Relaxed structures from a DFT study of Ag at the coincidence interface of Ir(111) with β-Si3N4(0001)

They can include metastable forms and reference structures, such as a clean host or a free molecule. Learned potentials proposed many of the starting structures, and made any amorphous part.

A periodic cell (AgIr124N96Si72), relaxed in r2SCAN with the first 67 atoms held:
293
Lattice="13.5935 0 0 -6.7967 11.7723 0 -0.6622 -0.2067 22.9038" pbc="T T T"
Ir -0.175 1.789 1.442
Ir 5.171 1.795 1.435
Ir 10.735 1.868 1.389
Ir 0.954 4.197 1.37
Ir -2.969 6.338 1.383
Ir -3.002 11.196 1.44
Ir -0.253 11.193 1.434
Ir 9.219 4.051 1.47
Ir 7.773 6.46 1.53
Ir -0.32 6.565 1.455
Ir 2.485 6.605 1.521
Ir 5.256 11.116 1.526
Ir -1.621 4.132 1.635
Ir 3.691 4.161 1.587
Ir 6.486 4.155 1.584
Ir -4.312 8.729 1.578
Ir 1.13 8.877 1.57
Ir 3.842 8.855 1.643
Ir -5.702 11.151 1.582
Ir 2.544 11.29 1.57
Ir 2.469 1.737 1.694
Ir 7.839 1.787 1.68
Ir 5.148 6.513 1.658
Ir 6.515 8.815 1.656
Ir -1.596 8.893 1.679
Si 2.797 -0.15 20.997
N 4.523 0.003 20.964
N 11.264 1.145 21
N 2.027 1.412 20.97
N 6.979 1.462 20.963
Si 5.244 1.575 20.997
N 0.154 5.288 21.009
N 8.917 5.367 21.014
N -2.249 8.92 20.965
N 1.953 9.21 21.017
N 6.962 9.413 21.047
Si -1.275 10.36 20.984
Si -1.239 2.528 21.108
Si 9.57 3.732 21.108
N 4.636 4.958 21.062
Si -1.589 5.54 21.111
Si 5.614 6.447 21.135
Si 2.742 7.613 21.112
Si 5.185 9.518 21.121
N -2.284 3.933 21.216
N 4.514 7.858 21.194
N 8.872 -0.081 22.366
Si 10.645 0.282 22.378
Si 7.887 1.444 22.43
Si 1.595 2.211 22.436
N 4.719 2.359 22.413
N 2.426 3.825 22.381
Si 4.23 4.003 22.446
Si 1.222 5.179 22.379
Si 8.481 6.345 22.387
N 6.786 6.453 22.375
N 2.162 6.594 22.355
N -4.546 8.063 22.375
Si -2.733 8.147 22.429
Si -5.604 9.538 22.435
Si 1.342 10.043 22.408
N -0.333 10.408 22.403
N 4.593 10.528 22.363
N -4.419 10.777 22.409
N -0.151 2.511 22.5
N 9.013 2.805 22.5
N -2.12 6.487 22.5
Ir 11.977 1.026 3.638
Ir 1.072 5.695 3.634
Ir 9.271 5.687 3.647
Ir 3.858 0.972 3.74
Ir 6.493 0.973 3.743
Ir 5.143 3.346 3.748
Ir -4.335 10.393 3.743
Ir 1.104 10.446 3.738
Ir -1.628 10.465 3.746
Ir 1.076 0.989 3.806
Ir 9.267 1.029 3.816
Ir -0.264 3.344 3.784
Ir 2.425 3.344 3.829
Ir 7.898 3.369 3.788
Ir 10.618 3.363 3.804
Ir -1.618 5.701 3.795
Ir 3.771 5.712 3.783
Ir 6.525 5.688 3.79
Ir -2.973 8.033 3.807
Ir 7.904 8.03 3.772
Ir -0.252 8.05 3.772
Ir 2.433 8.078 3.772
Ir 5.167 8.064 3.826
Ir 6.548 10.422 3.802
Ir 3.838 10.453 3.765
Ir 7.9 0.227 5.942
Ir -0.289 0.208 6.01
Ir 2.431 0.216 5.977
Ir 5.162 0.218 6
Ir 10.631 0.206 5.984
Ir -1.631 2.548 5.973
Ir 1.072 2.561 6.004
Ir 3.806 2.558 5.979
Ir 6.536 2.566 5.975
Ir 9.262 2.594 6.001
Ir -2.996 4.936 5.981
Ir -0.248 4.916 5.968
Ir 2.446 4.934 5.971
Ir 5.148 4.904 5.971
Ir 7.882 4.939 5.99
Ir -4.365 7.267 5.956
Ir -1.613 7.26 5.957
Ir 1.118 7.28 5.978
Ir 3.793 7.283 6.009
Ir 6.522 7.267 6.017
Ir -5.701 9.627 5.983
Ir -2.997 9.626 5.961
Ir -0.27 9.636 5.963
Ir 2.449 9.639 5.972
Ir 5.176 9.633 6.026
Ir -0.254 6.494 8.136
Ir -1.63 8.82 8.108
Ir -3.014 11.191 8.115
Ir -0.194 11.251 8.13
Ir 2.463 1.762 8.231
Ir 5.187 1.778 8.188
Ir 7.913 1.803 8.183
Ir 10.638 1.796 8.219
Ir -1.613 4.148 8.153
Ir 1.09 4.148 8.196
Ir 3.797 4.138 8.18
Ir 6.535 4.134 8.178
Ir 9.261 4.164 8.222
Ir -3.056 6.542 8.209
Ir 5.146 6.466 8.184
Ir -4.354 8.833 8.236
Ir 1.075 8.845 8.166
Ir 3.783 8.837 8.193
Ir 6.508 8.844 8.226
Ir -5.731 11.223 8.216
Ir 2.463 11.205 8.156
Ir -0.28 1.76 8.252
Ir 2.414 6.489 8.346
Ir 7.894 6.522 8.258
Ir 5.159 11.169 8.331
Ir -1.671 5.816 10.245
Ag -1.52 10.436 10.244
Ir 9.284 0.997 10.324
Ir 2.446 3.337 10.336
Ir -0.278 7.998 10.301
Ir 5.064 7.986 10.334
Ir -4.397 10.448 10.342
Ir 3.862 0.968 10.375
Ir 6.723 1.04 10.428
Ir -0.244 3.27 10.413
Ir 5.22 3.288 10.417
Ir 7.947 3.372 10.421
Ir 10.682 3.421 10.418
Ir 6.521 5.685 10.382
Ir 1.177 10.383 10.378
Ir 11.889 0.941 10.484
Ir 1.153 1.056 10.504
Ir 3.807 5.558 10.478
Ir 9.209 5.806 10.502
Ir 7.828 8.113 10.499
Ir -2.99 8.156 10.539
Ir 6.557 10.425 10.511
Ir 0.968 5.622 10.567
Ir 2.306 7.996 10.679
Ir 3.78 10.344 10.675
N 2.18 9.651 11.995
Si 5.191 1.811 12.4
N 7.019 9.299 12.364
Si 5.255 9.517 12.444
Si -4.176 11.526 12.44
N 4.374 0.146 12.46
N 11.589 1.089 12.51
N 1.743 1.228 12.499
N 6.825 1.321 12.509
Si -1.166 2.576 12.497
Si 9.381 3.76 12.452
N -2.39 3.865 12.507
N 0.163 5.419 12.521
N 9.002 5.416 12.524
Si -1.56 5.517 12.495
Si 5.801 6.307 12.472
Si 3.239 6.893 12.514
N 4.788 7.816 12.471
N -2.294 8.921 12.457
Si -1.369 10.379 12.514
N 4.272 5.397 12.649
N 9.093 0.047 13.696
Si 1.586 10.216 13.667
Si 10.876 0.213 13.785
Si 7.968 1.417 13.777
Si 1.484 2.289 13.818
N 2.217 3.905 13.765
N -4.542 7.871 13.816
Si -2.79 8.029 13.83
Si -5.569 9.286 13.812
N -0.205 10.322 13.796
N -0.219 2.608 13.947
N 4.714 2.612 13.867
N 8.957 2.872 13.877
Si 3.929 4.175 13.88
Si 1.169 5.331 13.872
Si 8.409 6.254 13.873
N -2.076 6.419 13.897
N 2.252 6.739 13.915
N 4.769 10.354 13.882
N -4.55 10.682 13.907
N 6.655 6.327 13.95
N 4.534 0.01 15.214
N 2.031 9.31 15.159
N 11.337 1.05 15.276
N 2.016 1.441 15.277
N 7.004 1.443 15.265
Si 5.245 1.655 15.26
Si -1.246 2.507 15.329
Si 9.531 3.74 15.301
N -2.299 3.929 15.291
N 4.507 4.99 15.328
N 0.194 5.387 15.325
N 8.85 5.367 15.326
Si -1.573 5.552 15.325
Si 5.574 6.403 15.33
Si 2.75 7.683 15.274
N 4.526 7.845 15.252
N -2.249 8.889 15.28
N 7.012 9.284 15.27
Si 5.256 9.469 15.3
Si -1.216 10.331 15.267
Si -4.043 11.596 15.287
Si 1.549 10.158 16.65
N 9.056 0.006 16.673
Si 10.822 0.19 16.702
Si 8.005 1.44 16.694
Si 1.528 2.317 16.712
N 4.758 2.506 16.713
N 9.035 2.886 16.744
N 2.25 3.943 16.724
Si 4.016 4.122 16.749
Si 1.207 5.386 16.735
Si 8.334 6.232 16.742
N 2.229 6.846 16.728
N -4.542 7.856 16.727
Si -2.776 8.041 16.715
Si -5.589 9.288 16.716
N -0.219 10.316 16.69
N 4.756 10.339 16.732
N -4.557 10.738 16.721
N -0.242 2.485 16.76
N -2.05 6.422 16.76
N 6.562 6.402 16.766
N 4.523 0.005 18.117
N 11.328 1.043 18.149
N 2.013 1.446 18.149
N 7.016 1.457 18.137
Si 5.243 1.629 18.142
N -2.26 8.892 18.146
N 2.024 9.293 18.117
Si -1.226 10.341 18.13
Si -4.044 11.594 18.148
Si -1.238 2.492 18.195
Si 9.547 3.745 18.189
N -2.28 3.929 18.215
N 4.534 4.977 18.188
N 0.211 5.395 18.171
N 8.808 5.358 18.177
Si -1.558 5.552 18.198
Si 5.566 6.427 18.206
Si 2.754 7.673 18.175
N 4.519 7.857 18.197
N 7.004 9.314 18.162
Si 5.234 9.479 18.185
N 9.054 0.001 19.614
Si 10.819 0.195 19.585
Si 8.014 1.447 19.572
Si 1.522 2.319 19.583
N -0.25 2.482 19.639
N 4.75 2.496 19.579
N 9.043 2.897 19.634
N 2.257 3.943 19.643
Si 4.039 4.118 19.623
Si 1.204 5.378 19.6
Si 8.323 6.23 19.605
N -2.045 6.415 19.639
N 6.563 6.43 19.636
N 2.252 6.807 19.609
N -4.557 7.859 19.636
Si -2.783 8.033 19.578
Si -5.603 9.312 19.607
Si 1.527 10.143 19.57
N -0.232 10.331 19.561
N 4.731 10.345 19.615
N -4.552 10.736 19.58

A slab (AgIr125N96Si72), relaxed in r2SCAN with the first 67 atoms held:
294
Lattice="13.5935 0 0 -6.7967 11.7723 0 0 0 34.08" pbc="T T F"
N 4.512 0.007 15.265
N 11.263 1.143 15.309
N 2.021 1.412 15.267
N 6.974 1.462 15.267
Si 5.238 1.579 15.294
N 4.63 4.959 15.343
N 0.153 5.286 15.309
N 8.916 5.365 15.309
N -2.256 8.92 15.267
N 1.944 9.202 15.343
N 6.962 9.406 15.343
Si -1.286 10.365 15.294
Si -4.009 11.622 15.294
Si -1.24 2.526 15.41
Si 9.57 3.73 15.41
Si -1.59 5.539 15.41
Si 5.612 6.444 15.424
Si 2.74 7.608 15.424
Si 5.184 9.514 15.424
N 11.308 3.931 15.517
N 4.512 7.856 15.495
Si 10.638 0.276 16.682
Si 7.883 1.437 16.733
Si 1.588 2.211 16.733
N 4.718 2.366 16.71
N 2.419 3.825 16.675
Si 4.221 4.007 16.731
Si 1.216 5.178 16.682
Si 8.479 6.34 16.682
N 6.784 6.451 16.665
N 2.16 6.59 16.665
N -4.545 8.058 16.675
Si -2.731 8.146 16.733
Si 7.99 9.528 16.731
Si 1.325 10.032 16.731
N -0.345 10.422 16.71
N 4.593 10.525 16.665
N -4.431 10.778 16.71
N 2.068 11.683 16.675
N -0.155 2.509 16.801
N 9.012 2.798 16.801
N -2.118 6.487 16.801
Ir 4.514 1.592 18.641
Ir 10.074 1.666 18.585
Ir 0.295 3.995 18.585
Ir 9.963 6.134 18.585
Ir -3.658 10.989 18.641
Ir -0.913 10.986 18.641
Ir -0.835 1.588 18.661
Ir 8.554 3.848 18.661
Ir 7.115 6.255 18.73
Ir -0.98 6.359 18.661
Ir 1.825 6.401 18.73
Ir 4.596 10.91 18.73
Ir 11.308 3.931 18.84
Ir 3.032 3.961 18.783
Ir 5.827 3.951 18.783
Ir 8.624 8.521 18.783
Ir 0.473 8.669 18.783
Ir 7.236 10.947 18.783
Ir 1.879 11.084 18.783
Ir 1.815 1.53 18.889
Ir 7.179 1.582 18.889
Ir 4.49 6.31 18.857
Ir 3.184 8.647 18.857
Ir 5.862 8.61 18.857
Ir -2.255 8.682 18.889
Ag -0.072 7.799 6.305
N 4.499 0.01 6.496
N -2.266 3.95 6.518
N 4.495 7.877 6.52
N 11.313 1.092 6.721
N 6.981 1.392 6.7
N 2.044 1.463 6.702
N 4.48 5.036 6.712
N 8.858 5.37 6.714
N 0.196 5.496 6.734
N -2.165 8.88 6.721
N 1.874 9.173 6.718
N 6.986 9.272 6.706
Si -1.458 5.533 6.801
Si 2.795 0.071 6.94
Si 5.398 1.468 6.938
Si 12.114 2.461 6.966
Si 9.633 3.985 6.954
Si 5.324 6.375 6.961
Si 2.811 7.866 6.982
Si 5.406 9.317 6.957
Si -1.466 10.325 6.972
Si 8.007 1.434 8.043
N 2.25 11.763 8.044
Si 10.806 0.204 8.057
Si 1.523 2.326 8.056
N 4.708 2.477 8.129
N 9.087 2.87 8.14
N 2.242 3.939 8.066
Si 4 4.133 8.056
Si 1.21 5.362 8.094
Si 8.336 6.242 8.055
N 6.545 6.472 8.148
N -4.543 7.869 8.055
Si -2.791 8.027 8.085
Si 8.001 9.286 8.054
Si 1.515 10.165 8.08
N 4.678 10.3 8.144
N -4.492 10.716 8.124
N -0.252 2.57 8.152
N -2.108 6.39 8.178
N 2.32 6.777 8.192
N -0.256 10.419 8.168
N 4.511 0.018 9.518
N 11.338 1.013 9.572
N 1.969 1.448 9.56
N 7.033 1.487 9.557
Si 5.268 1.649 9.601
Si -1.251 2.477 9.625
Si 9.518 3.764 9.62
N 11.299 3.926 9.551
N 4.537 4.945 9.571
N 0.223 5.407 9.58
N 8.766 5.371 9.571
Si -1.548 5.552 9.613
Si 5.556 6.393 9.627
N 4.519 7.857 9.553
N -2.264 8.877 9.571
N 1.982 9.288 9.573
N 7.024 9.341 9.566
Si 5.26 9.486 9.626
Si -1.254 10.332 9.63
Si -4.072 11.619 9.604
Si 2.743 7.684 9.652
N 9.048 0.006 11.003
Si 10.811 0.19 11.016
Si 8.008 1.444 11.004
Si 1.52 2.319 11.007
N -0.251 2.491 11.041
N 4.753 2.504 11.012
N 9.038 2.892 11.04
N 2.248 3.935 11.008
Si 4.011 4.122 11.018
Si 1.204 5.367 11.024
Si 8.318 6.237 11.016
N -2.052 6.413 11.041
N 6.549 6.412 11.041
N 9.04 7.856 11.005
Si -2.79 8.032 11.013
Si 7.999 9.291 11.016
Si 1.533 10.161 11.025
N -0.24 10.33 11.026
N 4.745 10.341 11.038
N -4.562 10.74 11.01
N 2.242 6.814 11.054
N 4.513 0.007 12.414
N 2.001 1.444 12.437
N 7.012 1.463 12.437
N -2.272 8.886 12.442
N 11.325 1.044 12.452
Si 5.24 1.63 12.452
Si -1.246 2.494 12.496
Si 9.543 3.752 12.494
N 11.308 3.931 12.494
N 4.529 4.975 12.459
N 0.207 5.387 12.457
N 8.8 5.362 12.452
Si -1.56 5.551 12.495
Si 5.558 6.423 12.498
Si 2.75 7.667 12.507
N 4.512 7.856 12.488
N 2.011 9.283 12.462
N 7 9.312 12.457
Si 5.231 9.478 12.497
Si -1.244 10.339 12.462
Si -4.053 11.599 12.453
N 9.049 0 13.921
Si 10.815 0.197 13.9
Si 8.01 1.446 13.883
Si 1.518 2.318 13.884
N -0.254 2.484 13.927
N 4.744 2.499 13.87
N 9.04 2.898 13.927
N 2.252 3.94 13.922
Si 4.032 4.122 13.911
Si 1.197 5.37 13.903
Si 8.321 6.227 13.9
N -2.047 6.413 13.928
N 6.56 6.425 13.915
N 2.249 6.796 13.918
N 9.032 7.855 13.921
Si -2.789 8.03 13.886
Si 7.985 9.306 13.911
Si 1.521 10.14 13.914
N -0.241 10.333 13.875
N 4.727 10.345 13.914
N -4.559 10.734 13.87
Ir 11.316 0.82 20.841
Ir 0.402 5.487 20.843
Ir 8.613 5.475 20.842
Ir 0.422 0.786 20.996
Ir 3.198 0.764 20.95
Ir 5.829 0.762 20.952
Ir 8.602 0.817 21.022
Ir -0.931 3.138 21.005
Ir 1.762 3.138 21.02
Ir 4.485 3.137 20.956
Ir 9.948 3.147 21.005
Ir 7.237 3.155 20.995
Ir -2.279 5.496 21.005
Ir 3.113 5.493 20.972
Ir 5.866 5.467 20.986
Ir -3.624 7.824 21.02
Ir -0.919 7.839 20.997
Ir 7.251 7.819 20.972
Ir 1.772 7.87 20.984
Ir 4.512 7.851 21.019
Ir -4.985 10.185 20.954
Ir 0.444 10.232 20.955
Ir 3.17 10.242 20.974
Ir 5.898 10.217 20.986
Ir -2.286 10.257 20.953
Ir 1.79 -0.001 23.195
Ir 4.512 0.003 23.217
Ir 7.23 0.009 23.179
Ir 9.955 -0.001 23.189
Ir 0.422 2.351 23.203
Ir 3.149 2.353 23.18
Ir 5.869 2.363 23.196
Ir 8.591 2.371 23.204
Ir 11.303 2.352 23.188
Ir -0.918 4.71 23.185
Ir 1.793 4.722 23.189
Ir 4.499 4.707 23.187
Ir 7.221 4.724 23.196
Ir 9.948 4.72 23.186
Ir -2.273 7.059 23.204
Ir 0.448 7.069 23.196
Ir 3.142 7.075 23.193
Ir 5.87 7.054 23.193
Ir 8.582 7.062 23.19
Ir -3.638 9.419 23.178
Ir -0.92 9.421 23.196
Ir 1.795 9.436 23.186
Ir 4.526 9.426 23.194
Ir 7.243 9.414 23.186
Ir 5.867 11.763 23.195
Ir 1.791 1.57 25.412
Ir 4.506 1.572 25.39
Ir 7.227 1.579 25.413
Ir 9.952 1.58 25.393
Ir 12.665 1.572 25.403
Ir 0.427 3.929 25.392
Ir 3.143 3.927 25.395
Ir 5.871 3.931 25.4
Ir 8.589 3.933 25.403
Ir 11.309 3.928 25.404
Ir -0.921 6.281 25.403
Ir 1.788 6.282 25.404
Ir 4.51 6.283 25.403
Ir 7.235 6.279 25.404
Ir 9.953 6.278 25.394
Ir -2.279 8.638 25.413
Ir 0.435 8.637 25.401
Ir 3.154 8.639 25.401
Ir 5.874 8.636 25.402
Ir 8.597 8.629 25.395
Ir -3.639 10.988 25.391
Ir -0.924 10.999 25.39
Ir 1.797 11.002 25.396
Ir 4.514 10.998 25.404
Ir 7.229 10.991 25.4
Ir 0.436 0.785 27.582
Ir 3.156 0.786 27.575
Ir 5.869 0.786 27.576
Ir 8.59 0.795 27.575
Ir 11.304 0.787 27.575
Ir -0.929 3.146 27.576
Ir 1.787 3.139 27.573
Ir 4.513 3.146 27.56
Ir 7.228 3.143 27.579
Ir 9.953 3.146 27.577
Ir -2.284 5.492 27.577
Ir 0.438 5.495 27.576
Ir 3.149 5.498 27.569
Ir 5.871 5.494 27.576
Ir 8.591 5.502 27.576
Ir -3.638 7.85 27.573
Ir 7.231 7.848 27.569
Ir -0.926 7.855 27.579
Ir 1.79 7.852 27.575
Ir 4.512 7.852 27.576
Ir -5.007 10.206 27.56
Ir -2.285 10.209 27.578
Ir 0.437 10.205 27.56
Ir 3.155 10.209 27.569
Ir 5.875 10.21 27.575

A slab (AgIr124N96Si72), relaxed in r2SCAN with the first 67 atoms held:
293
Lattice="13.5935 0 0 -6.7967 11.7723 0 0 0 34.08" pbc="T T F"
N 4.512 0.007 15.265
N 11.263 1.143 15.309
N 2.021 1.412 15.267
N 6.974 1.462 15.267
Si 5.238 1.579 15.294
N 4.63 4.959 15.343
N 0.153 5.286 15.309
N 8.916 5.365 15.309
N -2.256 8.92 15.267
N 1.944 9.202 15.343
N 6.962 9.406 15.343
Si -1.286 10.365 15.294
Si -4.009 11.622 15.294
Si -1.24 2.526 15.41
Si 9.57 3.73 15.41
Si -1.59 5.539 15.41
Si 5.612 6.444 15.424
Si 2.74 7.608 15.424
Si 5.184 9.514 15.424
N 11.308 3.931 15.517
N 4.512 7.856 15.495
Si 10.638 0.276 16.682
Si 7.883 1.437 16.733
Si 1.588 2.211 16.733
N 4.718 2.366 16.71
N 2.419 3.825 16.675
Si 4.221 4.007 16.731
Si 1.216 5.178 16.682
Si 8.479 6.34 16.682
N 6.784 6.451 16.665
N 2.16 6.59 16.665
N -4.545 8.058 16.675
Si -2.731 8.146 16.733
Si 7.99 9.528 16.731
Si 1.325 10.032 16.731
N -0.345 10.422 16.71
N 4.593 10.525 16.665
N -4.431 10.778 16.71
N 2.068 11.683 16.675
N -0.155 2.509 16.801
N 9.012 2.798 16.801
N -2.118 6.487 16.801
Ir 4.514 1.592 18.641
Ir 10.074 1.666 18.585
Ir 0.295 3.995 18.585
Ir 9.963 6.134 18.585
Ir -3.658 10.989 18.641
Ir -0.913 10.986 18.641
Ir -0.835 1.588 18.661
Ir 8.554 3.848 18.661
Ir 7.115 6.255 18.73
Ir -0.98 6.359 18.661
Ir 1.825 6.401 18.73
Ir 4.596 10.91 18.73
Ir 11.308 3.931 18.84
Ir 3.032 3.961 18.783
Ir 5.827 3.951 18.783
Ir 8.624 8.521 18.783
Ir 0.473 8.669 18.783
Ir 7.236 10.947 18.783
Ir 1.879 11.084 18.783
Ir 1.815 1.53 18.889
Ir 7.179 1.582 18.889
Ir 4.49 6.31 18.857
Ir 3.184 8.647 18.857
Ir 5.862 8.61 18.857
Ir -2.255 8.682 18.889
N 4.512 0.007 6.5
N 11.309 3.931 6.519
N 4.512 7.855 6.519
N 11.292 1.085 6.721
N 2.057 1.45 6.713
N 6.989 1.411 6.713
N 4.493 5.014 6.717
N 0.189 5.34 6.721
N 8.852 5.369 6.721
N -2.307 8.933 6.713
N 2.061 9.293 6.717
N 6.983 9.259 6.717
Si 2.811 0.054 6.941
Si 5.403 1.457 6.941
Si -1.474 10.283 6.941
Si 12.12 2.436 6.957
Si 9.609 3.977 6.957
Si -1.395 5.381 6.957
Si 5.325 6.362 6.956
Si 2.812 7.899 6.956
Si 5.399 9.306 6.956
N 9.045 0.006 8.084
Si 10.8 0.193 8.062
Si 8.006 1.432 8.055
Si 1.531 2.321 8.055
N 4.71 2.465 8.139
N 2.247 3.933 8.084
Si 4.002 4.121 8.057
Si 1.207 5.36 8.062
Si 8.326 6.241 8.062
N 9.041 7.854 8.083
Si -2.797 8.041 8.055
Si 8.002 9.281 8.057
Si 1.533 10.165 8.057
N -0.255 10.379 8.139
N -4.512 10.721 8.139
N -0.256 2.537 8.156
N 9.087 2.872 8.156
N -2.091 6.385 8.156
N 6.541 6.459 8.157
N 2.288 6.797 8.157
N 4.707 10.31 8.157
N 4.512 0.007 9.528
N 11.335 1.014 9.581
N 1.974 1.447 9.571
N 7.028 1.485 9.571
Si 5.262 1.638 9.602
Si -1.248 2.469 9.624
Si 9.524 3.765 9.624
N 11.309 3.931 9.558
N 4.535 4.943 9.578
N 0.229 5.413 9.581
N 8.769 5.367 9.581
Si -1.536 5.561 9.624
Si 5.549 6.394 9.624
Si 2.728 7.689 9.624
N 4.512 7.855 9.558
N -2.263 8.861 9.57
N 1.978 9.292 9.578
N 7.023 9.331 9.578
Si 5.26 9.484 9.624
Si -1.247 10.314 9.602
Si -4.072 11.614 9.602
N 9.046 0.005 11.025
Si 10.809 0.187 11.015
Si 8.009 1.441 11.005
Si 1.522 2.318 11.005
N -0.25 2.49 11.048
N 4.749 2.501 11.02
N 9.043 2.89 11.048
N 2.247 3.935 11.025
Si 4.01 4.12 11.015
Si 1.208 5.37 11.015
Si 8.316 6.237 11.015
N -2.054 6.414 11.048
N 6.547 6.411 11.046
N 2.244 6.816 11.046
N 9.04 7.854 11.025
Si -2.792 8.035 11.005
Si 7.998 9.288 11.015
Si 1.528 10.158 11.015
N -0.244 10.328 11.02
N 4.746 10.34 11.046
N -4.563 10.738 11.02
N 4.512 0.007 12.427
N 2 1.443 12.444
N 7.012 1.465 12.444
N -2.273 8.886 12.444
N 11.325 1.044 12.458
Si 5.239 1.629 12.451
Si -1.246 2.493 12.493
Si 9.543 3.751 12.493
N 11.309 3.931 12.507
N 4.529 4.974 12.464
N 0.208 5.39 12.458
N 8.8 5.361 12.458
Si -1.558 5.55 12.493
Si 5.557 6.423 12.495
Si 2.749 7.667 12.495
N 4.512 7.855 12.5
N 2.008 9.281 12.464
N 6.999 9.311 12.464
Si 5.23 9.476 12.495
Si -1.243 10.34 12.451
Si -4.052 11.598 12.451
Si 10.815 0.194 13.895
Si 8.011 1.446 13.879
Si 1.517 2.318 13.878
N -0.255 2.485 13.935
N 4.743 2.499 13.878
N 9.041 2.897 13.935
N 2.251 3.941 13.935
Si 4.031 4.121 13.905
Si 1.199 5.372 13.894
Si 8.319 6.228 13.894
N -2.046 6.413 13.935
N 6.559 6.425 13.922
N 2.25 6.797 13.922
N 9.033 7.855 13.935
Si -2.789 8.03 13.878
Si 7.987 9.306 13.905
Si 1.518 10.139 13.905
N -0.243 10.334 13.878
N 4.727 10.344 13.922
N -4.558 10.734 13.878
N 2.252 11.771 13.935
Ir 11.318 0.818 20.84
Ir 0.405 5.486 20.843
Ir 8.614 5.474 20.843
Ir 3.197 0.764 20.949
Ir 5.829 0.76 20.949
Ir 0.424 0.784 20.993
Ir 8.603 0.816 21.026
Ir -0.938 3.135 21.016
Ir 1.764 3.138 21.017
Ir 4.495 3.132 20.967
Ir 9.947 3.145 21.002
Ir 7.241 3.153 20.993
Ir -2.278 5.496 21.001
Ir 3.113 5.492 20.969
Ir 5.868 5.467 20.983
Ir -3.623 7.823 21.018
Ir -0.918 7.837 20.994
Ir 4.514 7.85 21.016
Ir 7.253 7.817 20.97
Ir 1.774 7.879 20.991
Ir -4.983 10.184 20.952
Ir 0.444 10.234 20.952
Ir 3.172 10.244 20.97
Ir 5.899 10.216 20.985
Ir -2.284 10.257 20.951
Ir 4.518 0.002 23.214
Ir 7.232 0.009 23.182
Ir 0.425 2.349 23.201
Ir 11.305 2.349 23.187
Ir 3.149 2.351 23.179
Ir 5.869 2.362 23.196
Ir 8.593 2.37 23.21
Ir -0.916 4.713 23.186
Ir 1.795 4.721 23.183
Ir 4.501 4.71 23.187
Ir 7.223 4.72 23.194
Ir 9.949 4.715 23.183
Ir -2.272 7.06 23.204
Ir 0.448 7.068 23.196
Ir 3.146 7.074 23.193
Ir 5.871 7.053 23.192
Ir 8.584 7.062 23.187
Ir -3.636 9.418 23.175
Ir -0.917 9.422 23.194
Ir 1.797 9.434 23.187
Ir 4.525 9.426 23.192
Ir 7.245 9.413 23.183
Ir -5.004 11.77 23.193
Ir 3.161 11.77 23.194
Ir 5.867 11.761 23.193
Ir 1.792 1.57 25.405
Ir 4.506 1.574 25.382
Ir 7.241 1.569 25.426
Ir 9.943 1.572 25.41
Ir 12.67 1.574 25.394
Ir 0.431 3.929 25.387
Ir 3.144 3.927 25.389
Ir 5.87 3.927 25.393
Ir 8.592 3.915 25.421
Ir 11.314 3.926 25.395
Ir -0.917 6.281 25.4
Ir 1.79 6.282 25.4
Ir 4.51 6.281 25.399
Ir 7.239 6.276 25.398
Ir 9.954 6.275 25.388
Ir -2.278 8.638 25.407
Ir 0.441 8.634 25.396
Ir 3.153 8.637 25.394
Ir 5.877 8.636 25.397
Ir 8.6 8.627 25.388
Ir -3.636 10.987 25.383
Ir -0.909 11.008 25.403
Ir 1.798 11.015 25.409
Ir 4.504 11.006 25.418
Ir 7.232 10.989 25.393
Ir 0.44 0.783 27.576
Ir 3.159 0.784 27.57
Ir 5.822 0.779 27.571
Ir 11.363 0.781 27.571
Ir -0.924 3.144 27.572
Ir 1.79 3.141 27.568
Ir 4.513 3.144 27.555
Ir 7.204 3.185 27.571
Ir 9.982 3.188 27.57
Ir -2.28 5.486 27.571
Ir 0.446 5.49 27.572
Ir 3.147 5.493 27.565
Ir 5.873 5.489 27.569
Ir 8.594 5.502 27.577
Ir 4.515 7.85 27.57
Ir 7.24 7.849 27.561
Ir -3.641 7.852 27.567
Ir -0.923 7.853 27.573
Ir 1.793 7.852 27.569
Ir -5.003 10.199 27.553
Ir -2.286 10.204 27.58
Ir 0.406 10.165 27.556
Ir 3.19 10.163 27.563
Ir 5.882 10.205 27.578
Ag 8.595 0.788 28.047
